Formula, Symmetry, Case, Theory, Remark, Result
Ta2CoSi2(100), "C2/m, monoclinic", film 16.8 angstroms in thickness, optPBE-vdW, doubtful: it includes the strain energy of another functional's geometry, surface energy σ 2.47 J/m²
SrCoAsO6, "P312, trigonal", "neutral F_i, 27-atom host supercell", r2SCAN+rVV10, -, net magnetic moment of the simulation cell (spin only) 3 μ_B; largest local spin magnetic moment μ_spin 1.207 μ_B
VMo2Mn3, "P4/mmm, tetragonal", -, DFT (PBEsol), -, magnetic moment 0.11 μ_B/atom
LaPtGa3, "Fmm2, orthorhombic", -, WC, -, electronic density of states near the Fermi level (within about 0.4 eV) 0.462 states/eV per atom